Simulation summary

At the ωB97M-V/SMD//B3LYP-D4 level, the aqueous cleavage of the Si-Si bond of SiH2(SiH3)-SiH3 (a cluster model of silicon) by F⁻ (6 further explicit waters, etchant at 1 mol/L, associative path) (remark: this method missed its lab check) shows a relative electronic energy of the pre-reactive complex (separated reactants set to zero) of -26.9 kJ mol⁻¹, an electronic energy of TS1 (Si–F bond formation) relative to the isolated reactants of 6.7 kJ mol⁻¹, a first-intermediate (adduct) electronic energy relative to the free reactants of 0.5 kJ mol⁻¹, an electronic energy of the post-cleavage intermediate Int2 (new ligand on the central atom) relative to the separated-reactant asymptote of 35.2 kJ mol⁻¹, a relative electronic energy of intermediate 3 (bond cleaved, new group bound to the central atom) vs. separated reactants of 31.8 kJ mol⁻¹ and an electronic energy of the fourth TS, with 2 H atoms transferred, relative to separated reactants of 59.7 kJ mol⁻¹. At the ωB97M-V/SMD//B3LYP-D4 level, the SiH2(GeH3)-H cluster modelling SiGe, with its Si-H bond oxidized by CH3C(O)OOH + HF in aqueous solution (3 further explicit waters, etchant at 1 mol/L, its parts already together, multistep oxidation) (remark: this method missed its lab check) shows a relative electronic energy of the pre-reactive complex (separated reactants set to zero) of -21.1 kJ mol⁻¹, a relative electronic energy of the adduct intermediate (separated reactants set to zero) of 55.7 kJ mol⁻¹, a ΔE(TS2) relative to separated reactants, H-O formation with Si-H and O-O cleavage of 93.2 kJ mol⁻¹ and an electronic energy ΔE of the product complex referenced to the free reactants of -456.5 kJ mol⁻¹.